First-principles data

Formula & Case & Functional & Remark & Activation energy for defect diffusion (charge +1, 100–400 °C) [eV] & Common logarithm of the pre-exponential diffusion constant D₀ in cm² s⁻¹, charge state +1, 100 to 400 °C \\
\hline
interstitial hydrogen in amorphous indium tin zinc oxide (In:Sn:Zn = 3:1:2) & 145-atom supercell, sample 2 & HISS + transition-state theory with r2SCAN prefactors & a learned potential made the glass; the activation energy is too high, to judge by measurements on In-Ga-Zn oxides & 1.01 & -2.3 \\